Calculated properties

monoclinic Ag4 Cd2 S1 Se7 Si2 in Pm by WC (remark: doubtful: it includes the strain energy of another functional's geometry) -> E_mix (ref. Ag2CdSiS4 and Ag2CdSiSe4, both Pmn21) -0.661 meV/atom
monoclinic Ag2 Cd1 S2 Se2 Si1 in Pc by AM05 (remark: doubtful: it includes the strain energy of another functional's geometry) -> E_mix (ref. Ag2CdSiS4 and Ag2CdSiSe4, both Pmn21) 1.497 meV/atom